Computed values

Formula, Space group, Case, Theory, Remark, Result, experimental value
magnesium metagermanate, #11, -, SCAN+rVV10, -, direction-averaged hole mass mh (harmonic mean) 3.126 m0, -
Mg₂ZrPbO₆, #146, +2% equibiaxial strain in (0001), DFT-r2SCAN, doubtful, direction-averaged hole mass mh (harmonic mean) 2.743 m0, -
LuSbO₃, #160, -, DFT-r2SCAN, doubtful, direction-averaged hole mass mh (harmonic mean) 1.878 m0, -
MgHg₂Zn₃Te₆, #156, -2.4% equibiaxial strain in (10-10), DFT-r2SCAN, -, direction-averaged hole mass mh (harmonic mean) 0.231 m0; energy difference ΔE with respect to the unstrained lattice 8.935 meV per atom; average of the two in-plane principal stresses (tension taken as positive) -1.877 GPa, -
sulfur, #63, P = 4.5 GPa, TASK, doubtful, direction-averaged hole mass mh (harmonic mean) 0.534 m0, -
Pb₃Hg₂S₄Se, #119, -, v2-sregTM, -, direction-averaged hole mass mh (harmonic mean) 0.861 m0, -
hexabromodisilane, #148, -, mTASK, -, direction-averaged hole mass mh (harmonic mean) 2.965 m0, -
NaCu2VTe4, P-42m, -, SCAN, -, direction-averaged hole mass mh (harmonic mean) 0.460 m0, -
SnBrCl, #65, -, GLLB-SC, -, direction-averaged hole mass mh (harmonic mean) 0.717 m0, -
zinc selenide, #160, -, DFT-r2SCAN, -, direction-averaged hole mass mh (harmonic mean) 0.298 m0, "ZnSe (zincblende, F-43m): hole mass = 0.6 m_e (300 K)"
Cs₂NiH₄, #139, -, DFT-PBEsol, doubtful, direction-averaged hole mass mh (harmonic mean) 7.327 m0, -
cubic perovskite strontium stannate, -, -, BLYP+D3(BJ), doubtful, direction-averaged hole mass mh (harmonic mean) 1.074 m0, -
Mg₄HgPbSe₄Te₂, #8, "biaxially strained by +3% in the (010) plane, cell otherwise fixed", SCAN+rVV10, -, direction-averaged hole mass mh (harmonic mean) 0.917 m0, -
CHBr3, P63, at 3 GPa, optPBE-vdW, doubtful, direction-averaged hole mass mh (harmonic mean) 1.043 m0, -
C16H16N2Te4, P-1, -, DFT-r2SCAN, doubtful, direction-averaged hole mass mh (harmonic mean) 1.629 m0, -
CsHgTlCl6, P312, -, DFT-r2SCAN, doubtful, direction-averaged hole mass mh (harmonic mean) 4.689 m0, -
potassium peroxide, #64, uniaxial [100] strain of -0.75%, DFT-r2SCAN, doubtful, direction-averaged hole mass mh (harmonic mean) 4.020 m0, -
Ag₂MgSiO₄, #82, P = 8 GPa, DFT-HSE06, doubtful, direction-averaged hole mass mh (harmonic mean) 2.217 m0, -
tin dioxide, #227, -, DFT-PBEsol, doubtful, direction-averaged hole mass mh (harmonic mean) 3.388 m0, -
GaAl5P4As2, Cm, -, r²SCAN+rVV10, -, direction-averaged hole mass mh (harmonic mean) 0.379 m0, -
PbGe₂Cl₆, #12, uniaxial [100] strain of -3%, optB88-vdW, -, direction-averaged hole mass mh (harmonic mean) 2.414 m0, -
Pb₄ZnSe₅, #166, -, DFT-r2SCAN, -, direction-averaged hole mass mh (harmonic mean) 0.152 m0, -
Pb2LiCuS2F2, P-4m2, -3.6% biaxial strain in the (001) plane, rSCAN, -, direction-averaged hole mass mh (harmonic mean) 0.971 m0; energy difference ΔE with respect to the unstrained lattice 15.89 meV per atom; average of the two in-plane principal stresses (tension taken as positive) -4.207 GPa, -
BaGe₃Te₄, #6, +0.75% equibiaxial strain in (100), GLLB-SC, -, direction-averaged hole mass mh (harmonic mean) 0.473 m0, -
PbCd₂SeTe₂, #156, P = 1 GPa, DFT (LDA), -, direction-averaged hole mass mh (harmonic mean) 0.279 m0, -
Fr₃KBr₄, #65, -, DFT-PBEsol, doubtful, direction-averaged hole mass mh (harmonic mean) 1.218 m0, -
SrCa₃O₁₂, #5, -, mBJ, -, direction-averaged hole mass mh (harmonic mean) 2.901 m0, -
Hf₂FePtSb₂, #122, -2.4% equibiaxial strain in (001), DFT-PBEsol, -, direction-averaged hole mass mh (harmonic mean) 1.423 m0; energy difference ΔE with respect to the unstrained lattice 20.82 meV per atom; average of the two in-plane principal stresses (tension taken as positive) -7.312 GPa, -
Si₄H₈N₂S₂, #15, -1% equibiaxial strain in (100), r²SCAN+rVV10, -, direction-averaged hole mass mh (harmonic mean) 4.054 m0; energy difference ΔE with respect to the unstrained lattice 0.159 meV per atom; average of the two in-plane principal stresses (tension taken as positive) -0.186 GPa, -
C₆H₃F₃, #15, P = 4.5 GPa, rVV10, doubtful, direction-averaged hole mass mh (harmonic mean) 4.676 m0, -
Pb2Sc2O5, P4/mmm, -, DFT-r2SCAN, -, direction-averaged hole mass mh (harmonic mean) 0.677 m0, -
SrAg₂SnS₃Se, #3, -, DFT-r2SCAN, -, direction-averaged hole mass mh (harmonic mean) 0.407 m0; median optical transition energy E_med 5.305 eV; configurational energy (P1 ordering taken as zero) 0.083 meV per atom, -